Formula  Space group  Theory  Remark  Formation energy [eV/atom]  experiment
α-NaHg  -  PET-OMat-S (machine-learned potential)  -  -0.26  formation enthalpy = -11 kcal/mol
HfPd₃Al₂ intermetallic  #164  PBEsol  -  -0.83  -
Ca₂Rh₂Fe₂As₃P  #5  r²SCAN  doubtful: it relaxed to a cell whose proportions differ from the given one's by over 8%  -0.68  -
RuNi₄ intermetallic  #71  SevenNet-0 (machine-learned potential)  -  0.08  -
indium monophosphide  #136  vdW-DF-cx  doubtful: it includes the strain energy of another functional's geometry  -0.10  InP (F-43m): formation enthalpy = -88.7 kJ/mol, or -0.46 eV/atom (298 K)
V₂ZnHg₃Ga₂ intermetallic  #69  LDA  -  -0.06  -
Sc₂Mn₃Al intermetallic  #166  optB86b-vdW  doubtful: it includes the strain energy of another functional's geometry  -0.25  -
RuPdO4  Cmmm  SevenNet-0 (machine-learned potential)  -  -0.72  -
Sc₄BBi₂  #139  r²SCAN  -  -0.75  -
calcium palladium nickel phosphide (CaPdNiP₂)  #119  r²SCAN  -  -0.88  -
hafnium(IV) sulfide  #227  WC  -  -1.60  -
Ba4Mg4Bi2SbAsH4  Pm  r²SCAN  -  -0.85  -
scandium platinum selenide (Sc₆PtSe₂)  #189  MS0  -  -1.01  -
V₃Mo₂Ru intermetallic  #65  r²SCAN  -  -0.26  -
BeSeO  #198  MS2  doubtful: it includes the strain energy of another functional's geometry  -0.74  -
VTaCSe₂  #156  r2SCAN+rVV10  doubtful: it includes the strain energy of another functional's geometry  -0.82  -
PdPt₃P₂Te₆  #12  HSE06  doubtful: it includes the strain energy of another functional's geometry  -0.35  -
Pd₂TeSe₆  #162  r²SCAN  -  -0.17  -
Ti₄AlCNO  #44  HSE06  doubtful: it includes the strain energy of another functional's geometry  -1.58  -
Ti8Pb3SiN4  R-3m  HSE06  -  -0.98  -
WTiO4  P21  r²SCAN  -  -2.56  -
Sn₂TiS₄TeSe  #8  r2SCAN+rVV10  doubtful: it includes the strain energy of another functional's geometry  -0.73  -
Ir₂RhAl₈ intermetallic  #71  HSE06  doubtful: it includes the strain energy of another functional's geometry  -0.78  -
cesium sodium titanium fluoride (Cs₂NaTiF₆)  #225  SevenNet-l3i5 (machine-learned potential)  -  -3.10  -